scission of surface-bound CH₂CH into surface-bound CH₂ and CH on Mo(111) was studied in optB88-vdW//rev-vdW-DF2 (remark: the same calculation in rev-vdW-DF2 missed its lab check), where its activation energy from the adsorbed reactant equals 0.74 eV.

CF3COOH adsorbed on amorphous Al₂O₃ film surface with an areal OH density of 7.2/nm² (simulation cell cross-section 1.11 nm²) was studied in transition-state theory on optB88-vdW//r2SCAN+rVV10 (remark: not checked against measurements; one patch of a glass that a learned potential made; the slab has a lower form), where its activation energy of non-dissociative desorption at 250 °C (Arrhenius) equals 1.36 eV, its log10(k_des/s⁻¹) for molecular desorption at 150 °C equals 2.1, its log10(k_des/s⁻¹) for molecular desorption at 250 °C equals 5.2, its log10(k_des/s⁻¹) for molecular desorption at 350 °C equals 7.3 and its log10(k_des/s⁻¹) for molecular desorption at 450 °C equals 8.8.

Within optB88-vdW on rev-vdW-DF2 geometries, an ordered monolayer of the amine C18H39N (R-NH2 → RNH2*, R = octadecyl) on adsorbate-free monoclinic ZrO₂(1̄11) surface (remark: this kind of calculation missed its lab check) is found to have a grafting density σ with the lower energy per molecule (tested at 2.25 and 4.51) of 2.25 molecules/nm².

An O atom (bonded to 1 In and 2 Ga; 2.78 Å from the defect) at an O vacancy (charge +2; the missing O was bonded to 1 Ga and 2 Zn; nearest metals Zn at 2.2 Å, Zn at 2.4 Å, Ga at 2.5 Å, Ga at 2.7 Å and Ga at 2.7 Å) in InGaZnO₄ quenched into the amorphous state at 270 K ps⁻¹ was studied in LAK on r2SCAN geometries (remark: such values missed their lab check; a learned potential made the glass; includes a lasting rearrangement of the glass), where its oxygen-17 quadrupolar coupling C_Q equals -2.47 MHz.

dissociative electron capture by gaseous MoH₂Cl₃ to give MoH₂Cl₂⁻ and atomic chlorine was studied in r2SCAN-D4//ωB97X-D3(BJ) (remark: not checked against measurements), where its 0 K thermochemical threshold energy equals 1.11 eV.

Within LAK on r2SCAN geometries, an O atom (bonded to 2 In and 2 Zn; 3.75 Å from the defect) at an O vacancy holding one H (charge -1; as H on metal; the missing O was bonded to 2 In and 2 Zn; nearest metals In at 1.6 Å, In at 1.9 Å, In at 2.5 Å, Zn at 2.5 Å and Zn at 2.8 Å) in amorphous In-Ga-Zn oxide (In:Ga:Zn = 5:1:6) (remark: such values missed their lab check; a learned potential made the glass; it may ionize in a larger cell; metals trap two of the electrons, and in HSE06 such forms are almost never as stable as charge +1; includes a lasting rearrangement of the glass) is found to have an oxygen-17 quadrupolar coupling C_Q of 2.80 MHz.

a free-standing (-111) film of 6 cation layers cut from monoclinic (P21/c) ZrO2 (bare, doped with 1 La for Zr and 1 interstitial H per 44 Å² cell, dopants in the second cation layer) was studied in LDA on r2SCAN+rVV10 geometries (remark: not checked against measurements), where its solution energy relative to hexagonal La₂O₃, H₂O and monoclinic ZrO₂ equals 0.359 eV per La and its dopant-induced shift in the vacuum-level step ΔE_vac (dopant side minus far side) equals 0.57 eV.

Within LDA, wurtzite-type GaN with yttrium substituted on 8.33% of the cation sites ((0001) film, biaxial strain ε = +1%, one quasi-random cation arrangement in a Ga₄₄Y₄N₄₈ cell) (remark: the same calculation in r2SCAN+rVV10 missed its lab check) is found to have an ordinary component of the high-frequency dielectric tensor, E ⊥ c of 5.98 and an ε_∞,∥ of 6.07.

Within scalar-relativistic Hartree-Fock, an isolated pair of neutral Tc and Hf atoms (lowest electronic state found, relative to the separate atoms) (remark: not checked against measurements; lacks spin-orbit coupling, which matters here) is found to have an E_int at R = 1.8 Å of 4.721 eV and an E_int at R = 2 Å of 2.200 eV.

Ir_Mo in free-standing monolayer 2H-MoSe₂ was studied in rev-vdW-DF2 (remark: such values missed their lab check), where its (0/−1) charge transition level above the VBM equals 1.35 eV, its (0/−1) charge transition level below the CBM equals 0.15 eV, its Fermi-level position of the 0/-1 charge-state transition, with the vacuum level as zero equals -4.19 eV, its (−1/−2) charge transition level above the VBM equals 2.13 eV, its (−1/−2) charge transition level below the CBM equals -0.63 eV and its Fermi-level position of the -1/-2 charge-state transition, with the vacuum level as zero equals -3.41 eV.

an orthorhombic (Pca2_1) Hf₀.₅Zr₀.₅O₂(001) ferroelectric capacitor with Ti-terminated TiN(111) electrodes at zero bias (4 cation planes thick, ordered alloy, rock-salt TiN strained to fit the film, abrupt single-domain model, polarization counted from cubic fluorite, polarity named as it started, at the interface that the polarization points toward) was studied in r2SCAN+rVV10 (remark: not checked against measurements; the film didn't stay uniform, so its phase and any polarization are only the starting ones; the film reconstructed here), where its d(outermost film cations–first electrode plane) equals 2.65 angstrom, its electrode rumpling (first atomic layer) equals 0.21 angstrom, its electrode Bader charge (half nearest the interface) equals 5.87 e/nm², its average Bader charge per O atom in the film's outermost O layer equals -1.42 e and its maximum height of the film's O atoms above its outermost cation plane equals 1.56 angstrom.

Within DD-RSH-CAM, the point defect W(B) in h-BN (remark: spin-orbit coupling matters here, and is left out; less sure for a partly filled d or f shell) is found to have a (+2/+1) charge transition level above the VBM of 1.46 eV, a (+2/+1) charge transition level below the CBM of 5.27 eV, a (+1/0) charge transition level above the VBM of 3.90 eV, a (+1/0) charge transition level below the CBM of 2.83 eV, a (0/−1) charge transition level above the VBM of 4.60 eV and a (0/−1) charge transition level below the CBM of 2.13 eV.

wurtzite AlN with B on 12.5% of the cation sites (stress-free, one quasi-random Al42B6N48 cell, lowest unconstrained path found for polarization reversal in 48 formula units) was studied in LDA (remark: not checked against measurements), where its energy barrier to polarisation reversal, ΔE_b equals 82.7 meV per formula unit.

Within r2SCAN+rVV10, free-standing defect-free H-phase WSe₂ monolayer with one Pd adatom, at 4% biaxial tensile strain (at the energy maximum along the penetration reaction coordinate) is found to have a vertical distance from the sheet midplane of 0.79 angstrom, a Bader partial charge of palladium of -0.17 e, a m_Hirshfeld(Pd) of 0.02 Bohr magnetons, a M_tot of 0 Bohr magnetons, a minimum Pd–Se separation of 2.40 angstrom and a minimum Pd–W separation of 2.52 angstrom.

the reaction WOF(g) + e⁻ → WO(g) + F⁻(g) was studied in PBE0-D3(BJ)//ωB97X-D3(BJ) (remark: not checked against measurements; a ground state's spin is unsure), where its 0 K thermochemical threshold energy equals 2.76 eV.

Within ωB97M-V//ωB97X-D3(BJ), the gas-phase reaction HfCpCl3 + Si(OOH)(OSiH3)3 → Hf(OOSi(OSiH3)3)Cl3 + CpH (second reactant: a molecular model of a hydroperoxide; surface modeled: silica) (remark: not checked against measurements; the new group bends back onto the metal, which a surface may not allow) is found to have a ΔH_rxn at 298 K of -15.2 kJ mol⁻¹, a free enthalpy of reaction Δ_rG at 100 °C and 1 bar of 3.8 kJ mol⁻¹, a free enthalpy of reaction Δ_rG at 200 °C and 1 bar of 8.3 kJ mol⁻¹, a free enthalpy of reaction Δ_rG at 300 °C and 1 bar of 12.7 kJ mol⁻¹ and a free enthalpy of reaction Δ_rG at 400 °C and 1 bar of 17.1 kJ mol⁻¹.

Within RPBE, an atom of sulfur replacing aluminum at the coincidence interface joining the (111) face of Al₃Sc to the (0001) face of titanium (one solute per 0.87 nm² of interface, lattice-matched at 1:4 surface cells with a 0° twist, mismatch strain of -1.6% and -1.6% taken up by Ti) (remark: the same calculation in r2SCAN missed its lab check; an idealized interface, with no sites tried inside the Ti; the conductor would break within itself first) is found to have a ΔW_sep per solute atom (Rice-Wang), solute on the Al₃Sc fracture surface, negative for embrittlement of -0.48 eV.

Ir(EtCp)(cod) adsorbed on Ir(111) precovered with 0.6 (EtCp) per nm² (1.61 nm² cell, cod: 1,5-cyclooctadiene) was studied in rev-vdW-DF2 (remark: this method missed its lab check on clean surfaces; it binds differently on the clean surface), where its ΔE_ads relative to the clean surface (positive = weaker adsorption) equals 0.09 eV.

antipolar orthorhombic (Pbca) Hf0.5Zr0.5O2 with W on 12.5% of the cation sites and compensating vacancies on 6.25% of the cation sites (stress-free, one quasi-random Zr14Hf12W4O64 cell) was studied in r2SCAN+rVV10 (remark: not checked against measurements), where its shortest axis of the pseudocubic unit cell equals 4.984 angstrom, its median of the three pseudocubic lattice parameters equals 5.045 angstrom and its max(a_pc, b_pc, c_pc) equals 5.231 angstrom.

Within scalar-relativistic ωB97M-V, an isolated pair of neutral Ar and Sc atoms (lowest electronic state found, spin-unrestricted) (remark: unlike r2SCAN's) is found to have a net number of unpaired electrons at 1 Å of 3.

the gas-phase dissociative electron attachment e⁻ + InCl(NMe3) → In(NMe3)⁻ + Cl was studied in CCSD(T)//ωB97X-D3(BJ) (remark: not checked against measurements), where its 0 K thermochemical threshold energy equals 4.52 eV.

Within HISS, the H interstitial near the amorphous HfO₂/monolayer MoS₂ interface (4.3 Å into the amorphous HfO2 from interface 1, bonded to 1 Hf + 1 O at charge +1, bonded to 2 Hf at charge -1, Fermi level at the VBM of monolayer MoS2, against H2 molecules) (remark: one site in one model; its depth differs with its charge; not checked against measurements) is found to have a formation energy, charge state -1 of 3.61 eV.

Within ωB97X-D3(BJ), the gas-phase insertion pathway from SiCl₄ + SiF₂ to SiCl₃SiClF₂ is found to have a length of the reacting Si–Cl bond in the first reactant of 2.02 angstrom, a Mayer bond order of the reacting Si-Cl bond in the first reactant of 1.25 and a q(Si) (Hirshfeld, reactant 1) of 0.34 e.

Within LC-ωPBE-D3(BJ)/SMD//B3LYP-D4, the aqueous cleavage of the Si-O bond of SiF3-OSi(OSiH3)3 (a cluster model of SiO2) by HF (3 further explicit waters, etchant at 1 mol/L, associative path) (remark: this method missed its lab check) is found to have a Δ‡G at 25 °C (greatest increase from the reactants or any preceding local minimum) of 34.4 kJ mol⁻¹ and a log10 of the per-bond transition state theory rate in s⁻¹ at 25 °C in 1 M etchant of 6.8.